Simulation summary

When LaRu2Al2B (P4/mmm) is calculated with r2SCAN meta-GGA, the absolute value of the nuclear quadrupole coupling constant of ruthenium is 62.3 MHz, the highest Ru NQR frequency is 17.5 MHz, the principal component of the electric field gradient at the aluminum site is -0.43 ×10²¹ V/m², the EFG asymmetry (Al) is 0.00, the absolute value of the nuclear quadrupole coupling constant of aluminum is 1.52 MHz and the highest Al NQR frequency is 0.455 MHz.

We ran r2SCAN shifted to the HSE06 gap on the K-Zn-Tl compound K8ZnTl10 (P4/nnc, no. 126) and found that its computed onset–gap separation (E_onset − E_gap) is 0.26 eV, its direct absorption edge (α = 10 μm⁻¹) is 1.19 eV, its 589 nm absorption coefficient due to k-conserving transitions is 67 per μm and its ideal solar cell efficiency for a 0.5 μm thick absorber with direct absorption only is 4.9 %.